We ran r2SCAN+D3(BJ) on a neutral V_S center (site 3 of 3) in monoclinic ordered MoSe1.25S0.75 (Cm, #8) (pure-element reservoirs, 24-atom supercell) and found that its formation energy is 3.56 eV.

We ran SevenNet-l3i5 (machine-learned potential) on a neutral O_i center in cubic Eu3Sb5O12 (I-43m, #217) (pure-element reservoirs, 40-atom supercell) and found that its formation energy is -0.69 eV.

When a neutral v_O center (next to 1 Mn and 3 V) in rhombohedral Li2MnV3O8 (R3, #146) (pure-element reservoirs, 28-atom supercell) is calculated with PBEsol (remark: doubtful: it includes the strain energy of another functional's geometry), the formation energy is 5.00 eV.

We ran PBEsol on a neutral V_Te center in trigonal MoReS3Te (P3m1, #156) (pure-element reservoirs, 24-atom supercell) (remark: doubtful: it includes the strain energy of another functional's geometry) and found that its formation energy is -0.19 eV.

When a neutral V_C center (site 4 of 4) in orthorhombic ZrTa2C3 (Pmmm, #47) (pure-element reservoirs, 24-atom supercell) is calculated with PBE, the formation energy is 0.33 eV.

We ran r2SCAN on a neutral Pt_Se center (site 3 of 3) in trigonal SnPtSSe3 (P3m1, #156) (pure-element reservoirs, 24-atom supercell) (remark: doubtful: it includes the strain energy of another functional's geometry) and found that its formation energy is 0.78 eV.

We ran PET-OMat-S+D3(BJ) (machine-learned potential) on a neutral Cd-on-Al antisite in ZnCdAl4O8 (F-43m) (28-atom cell, from the pure elements) and found that its formation energy is 7.23 eV.

When a neutral O vacancy (site 3 of 3) in ZrTi3O8 (C222) (36-atom cell, from the pure elements) is calculated with r2SCAN (remark: doubtful: it includes the strain energy of another functional's geometry), the formation energy is 5.03 eV.

When a neutral Al_Sc center (site 2 of 2) in orthorhombic ordered Sc0.75Al0.25N (Pmmm, #47) (+0.75% biaxial strain in the (100) plane (cubic {110}), 32-atom supercell, referenced to the pure elements) is calculated with LAK (remark: doubtful: it includes the strain energy of another functional's geometry), the formation energy is 2.23 eV.

We ran PBEsol on a neutral V_Ni center in cubic Be4NiSi (F-43m, #216) (pure-element reservoirs, 24-atom supercell) and found that its formation energy is 2.35 eV.

We ran PBEsol on a neutral Ge_Si center in trigonal Ge5Si (P3m1, #156) (supercell size: 24 atoms, chemical potential limit: Ge-rich) and found that its formation energy is 0.07 eV.

We ran PBEsol on a neutral V_Si center in fluorite-type cobalt disilicide (Fm-3m, #225) (supercell size: 24 atoms, chemical potential limit: Co-rich) and found that its formation energy is 1.98 eV.

We ran r2SCAN on a neutral O_i center in orthorhombic RuC2 (Pmmn, #59) (supercell size: 24 atoms, chemical potential limit: Ru-rich) and found that its formation energy is -0.90 eV.

When a neutral P_Al center (next to 1 As and 3 P) in orthorhombic GaAl5AsP5 (Pmm2, #25) (pure-element reservoirs, 24-atom supercell) is calculated with PBE+D3(BJ) (remark: doubtful: it includes the strain energy of another functional's geometry), the formation energy is 2.78 eV.

We ran LDA on a neutral V_Ta center (site 2 of 3) in trigonal TiTa3Al2C2 (P3m1, #156) (pure-element reservoirs, 32-atom supercell) (remark: doubtful: it includes the strain energy of another functional's geometry) and found that its formation energy is 4.09 eV.

We ran rSCAN on a neutral V_B center (site 1 of 2) in hexagonal boron nitride (P-6m2, #187) (supercell size: 48 atoms, chemical potential limit: B-rich) (remark: doubtful: it includes the strain energy of another functional's geometry) and found that its formation energy is 10.35 eV.

We ran r2SCAN on a neutral V_Sb center in monoclinic GaAl2AsSb2 (Cm, #8) (pure-element reservoirs, 30-atom supercell) and found that its formation energy is 3.52 eV.

We ran optB88-vdW on a neutral Ta_Mo center in a sheet of TaMoS4 (pure-element reservoirs, 36-atom supercell) (remark: doubtful: it includes the strain energy of another functional's geometry) and found that its formation energy is -0.76 eV.

When a neutral V_Sn center in α-PbO2-type stannic oxide (Pbcn, #60) (supercell size: 48 atoms, chemical potential limit: O-rich) is calculated with BLYP (remark: doubtful: it includes the strain energy of another functional's geometry), the formation energy is 6.13 eV.

When a neutral C vacancy in Hf2TiCN2 (P-3m1) (24-atom cell, from the pure elements) is calculated with PET-OMat-S (machine-learned potential), the formation energy is 1.89 eV.

We ran PBEsol on a neutral V_Ge center (site 2 of 5) in trigonal ordered Sn0.125Ge0.625Si0.25 (P3m1, #156) (pure-element reservoirs, 32-atom supercell) (remark: doubtful: it includes the strain energy of another functional's geometry) and found that its formation energy is 2.38 eV.

We ran PBEsol on a neutral F interstitial in SiGe (Pmma) (under +3% of biaxial strain in the (010) plane ({110} on the underlying cubic axes), 32-atom cell, Si-rich) and found that its formation energy is -2.01 eV.

We ran optB88-vdW on a neutral V_Bi center (next to 3 Bi and 3 Se) in laitakarite (Bi4Se3) (biaxially strained by +0.8% in the (0001) plane, supercell of 28 atoms, bismuth-rich) (remark: doubtful: it includes the strain energy of another functional's geometry) and found that its formation energy is 1.11 eV.

When a neutral F vacancy in Mg3NF3 (Pm-3m) (28-atom cell, from the pure elements) is calculated with PBEsol, the formation energy is 6.56 eV.